According to r2SCAN+rVV10 with HSE06 band edges, Re on Cd's site in wurtzite CdSe (P63mc) (remark: spin-orbit coupling matters here, and is left out; less sure for a partly filled d or f shell) has a (2+/1+) thermodynamic transition level above the valence band edge of 0.71 eV, a (2+/1+) thermodynamic transition level below the conduction band edge of 0.87 eV, a (1+/0) thermodynamic transition level above the valence band edge of 1.43 eV and a (1+/0) thermodynamic transition level below the conduction band edge of 0.15 eV.
At the rev-vdW-DF2 level, As_Se point defect in suspended monolayer 1T-SnSe₂ (remark: one charge is never the lowest in HSE06 (negative U); such values missed their lab check) shows a (0/1-) thermodynamic transition level above the valence band edge of 0.48 eV, a (0/1-) thermodynamic transition level below the conduction band edge of 0.23 eV and an ε(0/-1) vs. vacuum of -5.69 eV.
According to r2SCAN+rVV10 with HSE06 band edges, the I_Sb defect in GaAlSb₂ (No. 115) (chemically ordered alloy) (remark: spin-orbit coupling matters here, and is left out) has a (2+/0) thermodynamic transition level above the valence band edge of 0.88 eV and a (2+/0) thermodynamic transition level below the conduction band edge of 0.21 eV.
According to r2SCAN+rVV10 with HSE06 band edges, the Hf_Sb defect in stibnite Sb₂S₃ (4c site, 5-fold coordinated by sulfur, average site–S distance 2.70 Å) (remark: spin-orbit coupling matters here, and is left out; less sure for a partly filled d or f shell; this method missed its lab check) has a (1+/1-) thermodynamic transition level above the valence band edge of 1.43 eV and a (1+/1-) thermodynamic transition level below the conduction band edge of 0.39 eV.
At the HSE06 level, the Ca_Nb defect in ζ-Nb₂O₅ (remark: the host's gap is unsure) shows a (1-/3-) thermodynamic transition level above the valence band edge of 1.44 eV and a (1-/3-) thermodynamic transition level below the conduction band edge of 2.64 eV.
At the r2SCAN level, the (Hᵢ + V_Si) complex in beta-Si₃N₄ (spin-polarized, total moment 0 μB at charge state -1 and 1 μB at charge state -2, not the lowest-energy structure but a metastable one at charge state -2) (remark: one charge is never the lowest (negative U); this method missed its lab check) shows a (1-/2-) thermodynamic transition level above the valence band edge of 1.70 eV and a (1-/2-) thermodynamic transition level below the conduction band edge of 3.29 eV.
According to DD-r2SCAN, the (Fᵢ + Mn_Ga) complex in hexagonal GaN (ground-state configuration in each charge state) (remark: not checked against measurements) has a (1+/0) thermodynamic transition level above the valence band edge of 0.67 eV, a ∂(ε(+1/0) − E_VBM)/∂P of 3 meV/GPa and a pressure dependence of the (+1/0) level depth below E_C, d(E_C − E_T)/dP of 35 meV/GPa.
According to r2SCAN, the (C_P + C_P) complex in zinc-blende InP (ground-state configuration in each charge state) (remark: the pair may not be bound) has a (2+/2-) thermodynamic transition level above the valence band edge of 0.51 eV, a ∂(ε(+2/-2) − E_VBM)/∂P of -60 meV/GPa and a pressure dependence of the (+2/-2) level depth below E_C, d(E_C − E_T)/dP of 145 meV/GPa.
At the HISS level, the Co_Zn defect in sphalerite ZnTe (spin state with total moment 3 μB for defect charge 0 and 2 μB for defect charge -1) (remark: this method missed its lab check) shows a (0/1-) thermodynamic transition level above the valence band edge of 1.73 eV and a (0/1-) thermodynamic transition level below the conduction band edge of 0.90 eV.
At the HSE06 level, the (Hᵢ + S_P) complex in 3C-GaP (ground-state configuration in each charge state) (remark: the pair may not be bound; not checked against measurements) shows a (2+/0) thermodynamic transition level above the valence band edge of 0.63 eV, a ∂(ε(+2/0) − E_VBM)/∂P of -27 meV/GPa and a pressure dependence of the (+2/0) level depth below E_C, d(E_C − E_T)/dP of 8 meV/GPa.
According to G₀W₀@r2SCAN + r2SCAN relaxation energies, vanadium (V, which isn't a vacancy) on Al's site in alpha-AlF3 (R-3c) (remark: less sure for a partly filled d or f shell; an unsure finite-size correction; the carriers may be the host's own; a charge may not be stable; the host's gap may be too narrow; not converged with the cell's size; not checked against measurements) has a (2+/1+) thermodynamic transition level above the valence band edge of 2.71 eV.
According to HSE06, the (V_O + Si_Al) complex in rhombohedral perovskite LaAlO₃ (ground-state configuration in each charge state) (remark: the pair may not be bound; not checked against measurements) has a (2+/1+) thermodynamic transition level above the valence band edge of 3.70 eV.
According to r2SCAN+rVV10 with HSE06 band edges, interstitial Au in rhombohedral Bi2Te3 (R-3m) (remark: a charge may not be stable; a lower state may be missing; spin-orbit coupling matters here, and is left out; less sure for a partly filled d or f shell; this method missed its lab check) has a (1+/1-) thermodynamic transition level above the valence band edge of 0.81 eV and a (1+/1-) thermodynamic transition level below the conduction band edge of 0.03 eV.
At the DD-PBE0 on r2SCAN geometries level, one excess W atom in hydrogenated a-SiCN at 21 at.% H (most stable site in each amorphous cell, cell-averaged) (remark: not checked against measurements; the glass is a bond-switching model; the guest binds to a flaw of the glass in some cells; inside a band) shows a (4+/3+) thermodynamic transition level above the valence band edge of -0.11 eV.
At the HISS level, the F_C defect in 3C-SiC (No. 216) (spin state with total moment 1 μB for defect charge +2 and 0 μB for defect charge +1) (remark: this method missed its lab check) shows a (2+/1+) thermodynamic transition level above the valence band edge of 1.53 eV and a (2+/1+) thermodynamic transition level below the conduction band edge of 1.22 eV.
According to HSE06, a Mo-site Zr next to a S-site O in an unsupported 2H-MoS₂ monolayer (remark: such values missed their lab check) has a (1+/0) thermodynamic transition level above the valence band edge of -0.05 eV, a (1+/0) thermodynamic transition level below the conduction band edge of 2.27 eV, an ε(+1/0) vs. vacuum of -6.43 eV, a (0/1-) thermodynamic transition level above the valence band edge of 0.91 eV, a (0/1-) thermodynamic transition level below the conduction band edge of 1.31 eV and an ε(0/-1) vs. vacuum of -5.46 eV.
At the HISS level, the (V_O + V_Hf) complex in monoclinic HfO₂ (No. 14) (at the O site with 3 Hf neighbors (average distance 2.08 Å), spin moment 0 μB in the -2 charge state and 1 μB in the -3 charge state, with the -3 charge state in a metastable structure) (remark: this method missed its lab check) shows a (2-/3-) thermodynamic transition level above the valence band edge of 5.91 eV and a (2-/3-) thermodynamic transition level below the conduction band edge of 0.67 eV.
At the r2SCAN+rVV10 with HSE06 band edges level, Ni on Bi's site in BiSbTe3 (P2/m) (an ordered alloy) (remark: an unsure finite-size correction; spin-orbit coupling matters here, and is left out; less sure for a partly filled d or f shell; a charge may not be stable; this method missed its lab check) shows a (1-/3-) thermodynamic transition level above the valence band edge of 0.60 eV and a (1-/3-) thermodynamic transition level below the conduction band edge of 0.01 eV.
At the r2SCAN level, C on O's site next to La on Zr's site in HfZrO4 (Pc) (an ordered alloy, in its lowest form at each charge) (remark: its two charges lie on unlike sites or axes; not checked against measurements) shows a (1+/0) thermodynamic transition level above the valence band edge of 2.24 eV, a ∂(ε(+1/0) − E_VBM)/∂P of -2 meV/GPa and a pressure dependence of the (+1/0) level depth below E_C, d(E_C − E_T)/dP of 15 meV/GPa.
At the HSE06 on r2SCAN geometries level, cobalt interstitial in amorphous GeS₂ (most stable site in each amorphous cell, cell-averaged) (remark: not checked against measurements; a learned potential made the glass; the guest binds to a flaw of the glass in some cells; charge or spin leaves the guest in some cells) shows a (2+/1+) thermodynamic transition level above the valence band edge of 0.16 eV and a (1+/0) thermodynamic transition level above the valence band edge of 0.44 eV.
At the HSE06 level, the Sr_Y defect in YAl₃N₄ (No. 8) (chemically ordered alloy) (remark: the carriers may be the host's own; a charge may not be stable; the host's gap may be too narrow; not checked against measurements) shows a (3+/1+) thermodynamic transition level above the valence band edge of 0.51 eV, a (3+/1+) thermodynamic transition level below the conduction band edge of 3.22 eV, a (1+/0) thermodynamic transition level above the valence band edge of 0.58 eV and a (1+/0) thermodynamic transition level below the conduction band edge of 3.15 eV.
According to HSE06, the P_Bi defect in paraguanajuatite (Bi₂Se₃) (remark: spin-orbit coupling matters here, and is left out; a charge may not be stable; this method missed its lab check) has a (2+/0) thermodynamic transition level above the valence band edge of 0.08 eV and a (2+/0) thermodynamic transition level below the conduction band edge of 0.76 eV.
According to DD-RSH-CAM, the Crᵢ defect in YAG (Y₃Al₅O₁₂) (remark: a lower state may be missing; less sure for a partly filled d or f shell; a charge may not be stable; an unsure finite-size correction; the carriers may be the host's own; the host's gap may be too wide; this method missed its lab check) has a (5+/4+) thermodynamic transition level above the valence band edge of 0.14 eV and a (5+/4+) thermodynamic transition level below the conduction band edge of 7.94 eV.
According to r2SCAN with HSE06 band edges, the Be_Sn defect in inverse spinel Zn₂SnO₄ (No. 91) (remark: the host's gap may be too narrow; the carriers probably lie mostly on the host's atoms) has a (2+/1+) thermodynamic transition level above the valence band edge of 0.72 eV, a (2+/1+) thermodynamic transition level below the conduction band edge of 2.55 eV, a (1-/2-) thermodynamic transition level above the valence band edge of 1.73 eV and a (1-/2-) thermodynamic transition level below the conduction band edge of 1.55 eV.
At the r2SCAN level, a vanadium substitutional on Al in wurtzite AlN (spin state with total moment 1 μB for defect charge +1 and 2 μB for defect charge 0) (remark: this method missed its lab check) shows a (1+/0) thermodynamic transition level above the valence band edge of 2.01 eV and a (1+/0) thermodynamic transition level below the conduction band edge of 2.90 eV.
At the r2SCAN level, Se on Si's site next to Sn on Si's site in diamond cubic Si (Fd-3m) (net spin 1 μB at charge +1 and 0 μB at charge 0) (remark: this method missed its lab check) shows a (1+/0) thermodynamic transition level above the valence band edge of 0.62 eV and a (1+/0) thermodynamic transition level below the conduction band edge of 0.15 eV.
According to HSE06, the Rh_Pb defect in Pb₂ZrTiO₆ (No. 160) (substitutional site 3a, coordination number 9 with O ligands, mean bond length at the site 2.77 Å) (remark: less sure for a partly filled d or f shell; the host's gap is unsure) has a (1+/0) thermodynamic transition level above the valence band edge of 1.30 eV, a (1+/0) thermodynamic transition level below the conduction band edge of 2.62 eV, a (0/1-) thermodynamic transition level above the valence band edge of 1.87 eV and a (0/1-) thermodynamic transition level below the conduction band edge of 2.05 eV.
At the r2SCAN with HSE06 band edges level, the Coᵢ defect in hexagonal La₂O₃ (remark: a lower state may be missing; less sure for a partly filled d or f shell; r2SCAN misplaces the host's 4f levels; an unsure finite-size correction; the host's gap may be too narrow) shows a (4+/3+) thermodynamic transition level above the valence band edge of 0.73 eV and a (4+/3+) thermodynamic transition level below the conduction band edge of 4.55 eV.
According to HSE06, the Zr_Ga defect in zinc-blende GaAs (ground-state configuration in each charge state) has a (1+/0) thermodynamic transition level above the valence band edge of 1.03 eV, a ∂(ε(+1/0) − E_VBM)/∂P of -4 meV/GPa and a pressure dependence of the (+1/0) level depth below E_C, d(E_C − E_T)/dP of 121 meV/GPa.
At the r2SCAN+rVV10 with HSE06 band edges level, a vanadium substitutional on As in As₂Se₃ (No. 12) (4i lattice site, nearest-neighbour shell of 6 Se atoms, mean separation 2.68 Å) (remark: less sure for a partly filled d or f shell; a charge may not be stable; this method missed its lab check) shows a (0/1-) thermodynamic transition level above the valence band edge of 0.80 eV, a (0/1-) thermodynamic transition level below the conduction band edge of 0.26 eV, a (1-/2-) thermodynamic transition level above the valence band edge of 1.01 eV, a (1-/2-) thermodynamic transition level below the conduction band edge of 0.05 eV, a (2-/3-) thermodynamic transition level above the valence band edge of 1.02 eV and a (2-/3-) thermodynamic transition level below the conduction band edge of 0.04 eV.
At the rev-vdW-DF2 level, Bi_Mo point defect in suspended monolayer 2H-MoSe₂ (remark: such values missed their lab check) shows a (1+/0) thermodynamic transition level above the valence band edge of -0.02 eV, a (1+/0) thermodynamic transition level below the conduction band edge of 1.51 eV, an ε(+1/0) vs. vacuum of -5.55 eV, a (0/1-) thermodynamic transition level above the valence band edge of 0.75 eV, a (0/1-) thermodynamic transition level below the conduction band edge of 0.74 eV and an ε(0/-1) vs. vacuum of -4.78 eV.
According to r2SCAN with HSE06 band edges, the Cu_Mg defect in MgZn₃Se₄ (No. 215) (chemically ordered alloy) (remark: less sure for a partly filled d or f shell; the host's gap may be too narrow; this method missed its lab check) has a (1+/0) thermodynamic transition level above the valence band edge of 0.38 eV, a (1+/0) thermodynamic transition level below the conduction band edge of 2.26 eV, a (0/1-) thermodynamic transition level above the valence band edge of 1.00 eV and a (0/1-) thermodynamic transition level below the conduction band edge of 1.64 eV.